| crystal | space group | functional | remark | volume per atom [Å^3/atom] |
|---|---|---|---|---|
| Ca$_2$RhAgN | P4/mmm, No. 123 | DFT-r2SCAN | - | 19.1 |
| Rb$_3$Mn$_2$Br$_7$ | I4/mmm, No. 139 | DFT-r2SCAN | not the ground state | 32.9 |
| MoCo$_2$Al | P4/mmm, No. 123 | DFT-PBEsol | - | 11.9 |
| CsRbSr$_2$Cl$_6$ | Cmmm, No. 65 | HSEsol | - | 33.7 |
| Ta$_4$Co$_3$Ir$_3$Al$_6$ | Fmm2, No. 42 | DFT-PBEsol | - | 14.2 |
| Zr$_2$TaC$_2$N | P3m1, No. 156 | DFT-r2SCAN | - | 12.1 |
| Pt$_{12}$GaPbAl$_2$ | I4/mmm, No. 139 | MACE-MPA-0 (machine-learned potential) | - | 15.8 |
| MgCuAgZn$_6$ | Cm, No. 8 | DFT-PBEsol | - | 14.4 |